Calculated properties

PBEsol gives MgRh$_{2}$Si (110) (Fm$\bar{3}$m) (thickness t = 4.2 Å) a work function of 4.29 eV.